Task: estimate the r2SCAN+D3(BJ)-ATM result for RhKTe₂ [P3̄m1].
Answer: V/N 27.8 Å^3/atom